Crystal & Space group & Theory & Bulk modulus [GPa] \\
\hline
Ho2Pt & I4/mcm & r²SCAN & 82 \\
vulcanite CuTe & Pmmn & r²SCAN & 19 \\